ωB97M-V//r²SCAN+rVV10 with a CCSD(T) cluster correction gives the etch step (*O)2Si(OH)2 + HF(g) + H2O(g) → (*O)SiF(OH)2 + *OH + H2O(g) (HF breaking the Si-O back bond, with H2O as the proton's relay) on amorphous SiO₂ (4.1 OH/nm²) (starting geometry around one Si atom: Si-O bonds of 1.60, 1.63, 1.64 and 1.64 Å, in a cell of 1.45 nm²) (remark: not checked against measurements; one patch of a glass that a learned potential made; one site of one small amorphous model; the surface is metastable, as it has a lower form) a combined adsorption energy of the two reactant molecules before reaction (negative = exothermic) of -1.23 eV, an overall reaction energy, separated reactants to separated products of -0.49 eV and a reaction energy with products still adsorbed, relative to the separated reactants of -1.09 eV.

HSE06-D3(BJ)//r²SCAN+rVV10 gives the etch step (*Ge)GeF3 + HF(g) + HF(g) → *GeH + GeF4(g) + HF(g) (HF breaking the last Ge-Ge back bond, with a second HF as the proton's relay; once the site has reacted with 2 HF) on H-covered Ge(111) with one adatom bound to each topmost Ge (1.25 nm² surface cell) (remark: not checked against measurements) a combined adsorption energy E_ads of both molecules in the pre-reaction complex (negative if favourable) of -0.80 eV and a net energy change from separated reactants to separated products at the best site located of 0.24 eV.

HSE06-D3(BJ)//r²SCAN+rVV10 gives the etch step *ZnF + *O + HF(g) + HF(g) → *ZnF-F + *O-H + HF(g), where F is shared with Zn and Zn (HF splitting its H-F bond over ZnF and O, with a second HF as the proton's relay) on fluorinated wurtzite ZnO(10-10), with 11.9 F per nm² (at a site with one Zn that starts bonded to O at 1.88, O at 1.93, O at 1.99 and F at 2.05 Å, 1.34 nm² cell) (remark: not checked against measurements; the surface is metastable, as it has a lower form) a combined adsorption energy E_ads of both molecules in the pre-reaction complex (negative if favourable) of -1.04 eV, an overall reaction energy (isolated reactants to isolated products) of -0.84 eV, a relative energy of the adsorbed product state (separated reactants = 0) of -1.41 eV and an energy required to desorb the volatile reaction product of 0.57 eV.

rev-vdW-DF2//r²SCAN+rVV10 gives the etch step (*N)2Si(OH)2 + H2O(g) + H2O(g) → (*N)Si(OH)3 + *NH + H2O(g) (H2O breaking the Si-N back bond, with a second H2O as the proton's relay; once the site has reacted with 1 H2O) on amorphous Si₃N₄ slab bearing 4.3 NH₂ and 4.3 NH per square nanometer of surface (at the Si atom initially bonded to two O (1.63, 1.66 Å) and two N (1.75, 1.79 Å), 1.75 Å bond cleaved, 1.16 nm² surface cell) (remark: not checked against measurements; one patch of a glass that a learned potential made; one site of one small amorphous model; the surface is metastable, as it has a lower form) a combined adsorption energy E_ads of both molecules in the pre-reaction complex (negative if favourable) of -1.18 eV and a net energy change from separated reactants to separated products at the best site located of -1.15 eV.

rev-vdW-DF2//r²SCAN+rVV10 predicts that the etch step (*GeH)(*Si)2Si(OH) + HF(g) + HF(g) → (*GeH)(*Si)SiF(OH) + *SiH + HF(g) (HF breaking the Si-Si back bond, with a second HF as the proton's relay) on dimer-reconstructed (100) face of Si₀.₅Ge₀.₅ with OH bound to each dimer's silicon atom and H to its germanium partner, alternating sides along the row (central Si, starting bonds to O/Si/Si/Ge = 1.66/2.35/2.36/2.47 Å, dissociation of the 2.35 Å bond, 1.22 nm² per cell) (remark: not checked against measurements; one random arrangement of the alloy) has a combined adsorption energy E_ads of both molecules in the pre-reaction complex (negative if favourable) of -1.36 eV, an overall reaction energy (isolated reactants to isolated products) of -0.50 eV, a net energy change from separated reactants to separated products at the best site located of -0.93 eV and a relative energy of the adsorbed product state (separated reactants = 0) of -0.99 eV.